We ran r²SCAN on HfTa2Mo2C5 (C2/m) (+3% shear strain between [100] and [010]) and found that its electronic DOS in a window of about ±0.2 eV centered on the Fermi energy is 0.285 states/eV per atom.

We ran SevenNet-0 (machine-learned potential) on orthorhombic O6Pb2SnTi (Pmm2, orthorhombic) (+2.4% biaxial strain in the (001) plane) and found that its cell volume per atom is 14.0 Å^3/atom.

We ran r2SCAN+D4 on Bi2O2Te (I4/mmm) and found that its cell volume per atom is 20.1 Å^3/atom.

We ran r²SCAN on HgZnS2 (Cm) (+1.5% uniaxial strain along [010]) and found that its directionally averaged hole effective mass (harmonic mean) is 0.315 m0, its energy relative to the unstrained structure is 0.959 meV atom⁻¹ and its uniaxial stress (tension positive) is 0.911 GPa.